Al2O3 on InGa3Zn2O8 (both amorphous), O atom (bonded to 3 Ga at 1.89 to 2.09 Å and 1 In at 2.41 Å; 2.3 Å from the defect's centre; 6.5 Å into the amorphous InGa3Zn2O8 from the interface) at an O vacancy (charge 0; 6.5 Å into the amorphous InGa3Zn2O8 from the interface) in a stack by HSE06 ΔSCF (remark: atoms' shifts narrowly missed their lab check; one small model of the interface) -> ΔE_B(O 1s) relative to the same atom in the defect-free system -0.22 eV
α-cristobalite SiO2(101) with 4.9 single silanols per nm², O atom (bonded to C and Ta; accepting an H bond from O; one of 5 alike) of intact adsorbed Ta(OMe)5, coverage 0.61 per nm² by r2SCAN ΔSCF on r2SCAN+rVV10 geometries (remark: not checked against measurements) -> core-level O 1s binding-energy shift (relative to O bonded to C and Ta in gaseous Ta(OMe)5) -0.21 eV, initial-state part of the O 1s shift (relative to O bonded to C and Ta in gaseous Ta(OMe)5) 0.36 eV, final-state (screening) part of the O 1s shift (relative to O bonded to C and Ta in gaseous Ta(OMe)5) -0.57 eV
a-InGaZnO4 (low density, 4.75 g/cc), O atom (neighbours Zn at 1.89 Å (which has 3 O), Zn at 1.96 Å (4 O), Zn at 2.00 Å (4 O), Zn at 2.04 Å (4 O); 2.74 Å from the defect) at an O vacancy (charge +2; the missing O was bonded to 1 In and 3 Zn; nearest metals Zn at 2.0 Å, Zn at 2.5 Å, In at 2.5 Å, Zn at 2.9 Å and Zn at 3.2 Å) by LAK ΔSCF on r2SCAN geometries (remark: not checked against measurements; a learned potential made the glass; without the cell's charged background, about 0.2 eV higher per unit of positive charge) -> O 1s core-level shift (CLS) from the mean O binding energy in the pristine film 0.09 eV